Ga4SnGeS2 in I-4 | r2SCAN | volume 23.6 Å³ per atom
Sc<sub>5</sub>Zr<sub>10</sub>HgB<sub>28</sub>Bi in P3m1, no. 156 | r2SCAN | magnetic moment 0.00 μB per atom